Q: What does r2SCAN+rVV10 give for the reaction Ru(tmm)(CO)3 → Ru(tmm)(CO)2* + CO* (Ru(tmm)(CO)3 = tricarbonyl(trimethylenemethane)ruthenium) at a full inhibitor layer of trichloro(propyl)silane (bound by Si(nPr)Cl3 → SiC3H7Cl* + 2 Cl*; 1.3 per nm²) on bare (0001) face of ruthenium (simulation cell cross-section 1.57 nm²) (remark: not checked against measurements; the inhibitors move aside, over an unknown barrier)?
A: The ΔE_rxn (separated reactants → adsorbed products) is -3.47 eV.

Task: estimate the transition-state theory with Eckart tunneling on PW6B95-D3(BJ)//ωB97X-D3(BJ) result for the gas-phase silylation NbBr5 + SiH4 → Nb(SiH3)Br4 + HBr (remark: not checked against measurements).
Answer: log10(k_∞/cm³ molecule⁻¹ s⁻¹) at 100 °C -28.1, log10(k_∞/cm³ molecule⁻¹ s⁻¹) at 200 °C -24.9, log10(k_∞/cm³ molecule⁻¹ s⁻¹) at 300 °C -22.8 and log10(k_∞/cm³ molecule⁻¹ s⁻¹) at 400 °C -21.3

Task: estimate the PBEsol result for F_i migration in zincblende aluminium arsenide (path: the lowest for long-range travel, charge -1) (remark: not checked against measurements).
Answer: E_m 1.24 eV, pressure derivative of the migration barrier, dE_m/dP 1.3 Å^3, rate of change of the diffusion barrier with equibiaxial tensile strain in the (001) plane, lowest value over orientations -78 meV/%, biaxial strain sensitivity of the activation energy for migration, (001) plane, tension positive, signed maximum over orientations 30 meV/%, (∂E_m/∂ε)_min over orientations, uniaxial stress along [110], tension positive -97 meV/% and maximum strain derivative of the migration barrier over orientations, uniaxial stress along [110] (tensile strain positive) 21 meV/%

Q: What does HSE06 on r2SCAN geometries give for an In atom (neighbours O at 2.13, 2.18, 2.19, 2.21 and 2.34 Å; H at 2.01 Å; nearest metal Zn at 3.12 Å; 2.01 Å from the defect) at an O vacancy holding two H (charge 0; as two H on metals; the missing O was bonded to 3 In; nearest metals In at 2.0 Å, In at 2.4 Å, In at 2.5 Å, In at 2.6 Å and In at 3.1 Å) in amorphous InGaZnO_x (In/Ga/Zn molar ratio 5/1/6) (remark: such values missed their lab check, which had only other elements; a learned potential made the glass; includes a lasting rearrangement of the glass)?
A: The ¹¹⁵In quadrupolar coupling constant C_Q is -156 MHz and the electric field gradient asymmetry parameter is 0.58.

Task: estimate the r2SCAN+rVV10 result for the reaction TiBr4 → TiBr3* + Br* (opening one of the surface's Si-Si bonds) on Si(100)-2×1:H, with a single H on every dimer atom (simulation cell cross-section 1.18 nm²) (remark: this method missed its lab check on barriers).
Answer: activation barrier from the adsorbed state 1.36 eV and apparent activation energy relative to the separated reactants 0.97 eV

Q: What does ωB97X-D3(BJ) give for gaseous IrCl4⁺ (singlet, cation of: iridium tetrachloride)?
A: The ZPVE is 0.139 eV, the minimum harmonic frequency ω_min is 68 cm^-1 and the highest normal-mode frequency (harmonic) is 461 cm^-1.

Task: estimate the ωB97M-V//r2SCAN+rVV10 result for the reaction In* + SiBr4(g) → [1 Si in In's place, with 1 Br adsorbed]* + InBr3(g) at a top In atom (originally bonded to 5 O) on bare bixbyite-type In2O3(111) (1.78 nm^2 surface supercell) (remark: not checked against measurements).
Answer: reaction energy for the conversion step -3.16 eV

Task: estimate the PBEsol result for the band of the N-H stretch of hydrogen-bonded NH3 bonded to Ga (the 2nd highest in wavenumber of 3 such; 3 modes per cell) on GaN(0001) with three NH2 and one NH3 per four surface Ga atoms (one adsorbate on each) (supercell cross-section 1.0 nm²) (remark: the slab has an unscreened polarization field).
Answer: intensity-weighted harmonic frequency ΣI_iω_i/ΣI_i 2956 cm^-1

Task: estimate the harmonic transition-state theory on RPBE//rev-vdW-DF2 result for the bond scission of adsorbed BN(CH3)2 that gives N(CH3)2* and B* on molybdenum (321).
Answer: log10 of the rate constant of the forward reaction in s⁻¹ at 200 °C 2.7, log10 of the rate constant of the forward reaction in s⁻¹ at 300 °C 4.6, log10 of the rate constant of the forward reaction in s⁻¹ at 400 °C 6.0 and log₁₀(k_−1/s⁻¹), reverse step, per site with θ = 1 for each reacting adsorbate, T = 300 °C 3.6

Task: estimate the B2GP-PLYP-D3(BJ)//ωB97X-D3(BJ) result for the gas-phase electron-impact dissociative ionization InCl2(NC4H8) + e⁻ → Cl⁺ + InCl(NC4H8) + 2e⁻ (ligand: pyrrolidino) (remark: not checked against measurements).
Answer: thermodynamic threshold (T = 0 K) 16.45 eV

Q: What does LDA on r2SCAN+rVV10 geometries give for an isolated slab with 12 metal-atom layers built from bulk ferroelectric Pca21 ZrO2 in the (100) orientation (without surface passivation, polar axis along [001]) (remark: not checked against measurements)?
A: The γ_surf (mean of both faces) is 1.7 J m-2, the energy measured from that of the bulk P21/c monoclinic structure is 273.0 meV per cation, the parent-crystal ΔE vs. bulk monoclinic (P21/c) is 40.1 meV per cation and the unsigned vacuum potential jump ΔV_vac between opposite faces is 0.00 eV.

Task: estimate the r2SCAN+rVV10 result for a gain peak (mostly the symmetric C-H stretch of CH3 bonded to Si) in the infrared difference spectrum (after less before, reacting groups only, field normal to the surface, 20 cm-1 line width) of the step O-H* + SiMe3(NMe2) → O-SiMe3* + HNMe2 on hydroxylated (001) face of monoclinic-phase HfO2 with bridge-bonded OH at an areal density of 7.6 nm⁻² (supercell cross-section 1.1 nm²) (remark: not checked against measurements; the product may have lower forms).
Answer: integrated absorption intensity A gained per cell, as for one IR line of equal height 1.2 km/mol

Q: What does CCSD(T)//ωB97X-D3(BJ) give for the gas-phase ion-pair formation e⁻ + Si(O)MeCl → SiMeCl⁺ + O⁻ + e⁻ (remark: not checked against measurements)?
A: The thermodynamic threshold (T = 0 K) is 13.34 eV.

Task: estimate the rev-vdW-DF2//r2SCAN+rVV10 result for (cyclopentadienyl)tris(dimethylamido)hafnium adsorbed on a full inhibitor layer of 1-octanethiol (bound by OctSH → C8H17S* + ½ H2; 6.1 per nm²) on bare (111) face of copper (simulation cell cross-section 1.48 nm²) (remark: not checked against measurements).
Answer: energy change on adsorption of the intact molecule (negative if bound) -0.46 eV

Q: What does r²SCAN give for an H atom (neighbours Ga at 1.57 Å (which has 3 O), Zn at 2.03 Å (4 O); nearest O at 2.37 and 2.71 Å) at an O vacancy holding one H (charge +1; as H on metal; the missing O was bonded to 2 Ga and 1 Zn; nearest metals Ga at 1.8 Å, Zn at 2.1 Å, Ga at 2.3 Å, Zn at 2.9 Å and In at 3.2 Å) in amorphous InGaZnO_x (In/Ga/Zn molar ratio 2/1/2) (remark: such values missed their lab check, which had only other elements; a learned potential made the glass)?
A: The ²H quadrupolar coupling constant (C_Q) is 0.072 MHz and the electric field gradient asymmetry parameter is 0.16.

Q: What does transition-state theory on ωB97M-V//r2SCAN+rVV10 give for the reaction Ru(PhEt)(Et-chd·H)* + H2 → RuH(PhEt)* + Et-chd·H2 on a-Al2O3 substrate with 7.2 OH per nm² after the Ru(PhEt)(Et-chd) precursor has reacted with a surface O-H group to give bound O-Ru(PhEt)(Et-chd·H) (A = 1.11 nm², P = 10 Pa) (remark: not checked against measurements; a higher saddle may lie on the way; a lower path may exist; its electronic state is in doubt; one patch of a glass that a learned potential made; the slab has a lower form; with estimated vibrations)?
A: The base-10 logarithm of the unimolecular rate constant from the adsorbed state in s⁻¹ at 250 °C is -4.1.

Q: What does LAK ΔSCF on r2SCAN geometries give for an In atom (neighbours O at 2.12, 2.14, 2.21, 2.28 and 2.37 Å; H at 1.82 Å; nearest metal Zn at 3.06 Å; 1.82 Å from the defect) at interstitial H (charge -1; as H on metal; nearest metals In at 1.8 Å, In at 2.0 Å, Ga at 2.1 Å, In at 2.6 Å and In at 3.5 Å) in amorphous In-Ga-Zn oxide (In:Ga:Zn = 4:2:3) (remark: not checked against measurements; a learned potential made the glass; usually not the lowest form at this charge; without the cell's charged background, about 0.2 eV higher per unit of positive charge)?
A: The In 3d core-level binding energy shift relative to the In average in the defect-free film is -0.24 eV.

Q: What does r2SCAN+rVV10//rev-vdW-DF2 give for the surface reaction CH3CH(CH2)CH3* → CH3CH(CH)CH3* + H* on the Al-terminated γ-TiAl(110) surface (remark: not checked against measurements; the slab's lower magnetic state isn't used)?
A: The surface reaction energy ΔE, each adsorbate in its own cell is -0.63 eV.

Q: What does scalar-relativistic r2SCAN give for the isolated neutral Nb–Cd diatomic system (lowest state found, φ defined by V(r) = (Z_1Z_2e²/4πε_0r)φ(r)) (remark: not checked against measurements)?
A: The V(r)/[Z₁Z₂e²/(4πε₀r)] at a separation of 2.2 Å is 0.000102, the V(r)/[Z₁Z₂e²/(4πε₀r)] at a separation of 2.4 Å is 1.67e-05, the V(r)/[Z₁Z₂e²/(4πε₀r)] at a separation of 2.6 Å is -2.59e-05 and the V(r)/[Z₁Z₂e²/(4πε₀r)] at a separation of 2.8 Å is -4.52e-05.

Task: estimate the r2SCAN+rVV10 result for the polar Pca2₁ phase of ZrO2 with 3.12 cat.% La and F on 1.56% of anion sites (zero external stress, random alloy modelled by one Zr31LaO63F SQS).
Answer: calculated density 6.041 g/cm³ and effective frequency of the polar phonons 299 cm^-1

Q: What does r²SCAN give for an O vacancy that has trapped two H in amorphous InGaZnO4 (E_F − E_CBM = 0, vs. ½O2 and ½H2) (remark: a learned potential made the glass; not checked against measurements)?
A: The σ(E_f) over sites, q = +2 is 0.40 eV.

Task: estimate the r2SCAN-D4//ωB97X-D3(BJ) result for the gas-phase dissociation GeH2(OMe)2 → GeH2(OMe) + OCH3 (remark: not checked against measurements).
Answer: D_0 3.60 eV

Q: What does r²SCAN give for an O atom (bonded to 1 In, 1 Ga and 2 Zn at 1.84 to 2.19 Å) (the lower in coupling of 2 such) in amorphous In-Ga-Zn oxide (In:Ga:Zn = 2:1:3) (defect-free, quenched sample 2) (remark: such values missed their lab check; a learned potential made the glass)?
A: The electric quadrupole coupling constant C_Q of the O-17 nucleus is -1.46 MHz and the electric field gradient asymmetry parameter is 0.77.

Task: estimate the r2SCAN with HSE06 band edges + a polaron self-interaction correction result for a Na_Si center in sinoite (disilicon dinitride oxide) (remark: an unsure finite-size correction; such peaks were too low in GaN).
Answer: vertical emission energy for radiative electron capture by the -2 state 2.10 eV